First-principles data

Sc2HfTiN4 [No. 10] was studied in r2SCAN, where its g(EF) equals 0.28 per eV per atom. Within r²SCAN+U, K2Co(SeO4)2·2H2O [No. 2] is found to have an elastic stiffness C44 of 14.2 GPa, an elastic stiffness C55 of 15.1 GPa, an elastic stiffness C66 of 21.4 GPa, an elastic stiffness C14 of 8.2 GPa, an elastic stiffness C15 of -0.6 GPa and an elastic stiffness C16 of -7.9 GPa.